Computed values

formula, space group, method, remark, ΔE_f [eV per atom]
Al2AsBi, I-42d, DFT (PBEsol), -, -0.14
CaInI3, R3m, SevenNet-l3i5 (machine-learned potential), doubtful: it includes the strain energy of another functional's geometry, -1.23
Nb2Ir3, I4/mmm, DFT (r2SCAN), -, -0.42
MoPt3Te8, C2/m, r2SCAN+rVV10, -, -0.30
Co3Ag4Cu5, P3m1, DFT (PBEsol), -, 0.19
AlB3N4, R3m, OFR2, doubtful: it includes the strain energy of another functional's geometry, -1.11
Y2Cu2Al, Cmmm, DFT (r2SCAN), -, -0.37
chalcopyrite LiInTe2, -, optB86b-vdW, doubtful: it includes the strain energy of another functional's geometry, -0.59
ordered In0.8Al0.2P0.4As0.6, R3m, MACE-MPA-0 (machine-learned potential), -, -0.28
GaNi6Si, P4/mmm, MS0, doubtful: it includes the strain energy of another functional's geometry, -0.37
Mn2IrCo2CuAl2, Fmm2, vdW-DF2, doubtful: it includes the strain energy of another functional's geometry, -0.30
Mn2RuAuSb2, P-4m2, DFT (LDA), -, 0.21